When CaTi2In4 intermetallic in No. 139 is calculated with DFT-LDA, the mean atomic volume is 20.8 A^3/atom.